DFT results

[G0W0+BSE] rhombohedral Sc2ZnSnO6 (space group R3), uniaxial strain ∥ [0001]: +2%, transverse dimensions constant: real part of the complex refractive index at 589 nm with excitonic effects = 2.122
[r²SCAN+rVV10] hexagonal ZrWSe2Te2 (space group P-6m2): computed band gap = 0.00 eV
[RPA@r²SCAN] rhombohedral Ti2SiN (space group R3m): formation energy = -1.17 eV atom⁻¹
[DFT (r2SCAN)] TiW3CN3 (space group Pmm2): electron-phonon coupling strength λ = 0.342, electron mean free path at room temperature = 8.657 nm
[hybrid DFT (HSE06)] rhombohedral ordered Mg0.25Zn0.75S (space group R3m), same cell size and shape as MgZn3Se4 (remark: without LO-TO splitting): highest Γ-point phonon frequency = 327 cm^-1
[r²SCAN+rVV10] rhombohedral GeSbSe3 (space group R3m), same cell size and shape as GeSbTe3: computed band gap = 0.00 eV
[optB88-vdW] cubic Ti3GaN (space group Pm-3m): computed band gap = 0.00 eV
[DFT (PBEsol)] monoclinic FeNi2S4 (space group C2/m) (remark: doubtful: it relaxed to a cell whose proportions differ from the given one's by over 8%; without LO-TO splitting): highest Γ-point phonon frequency = 400 cm^-1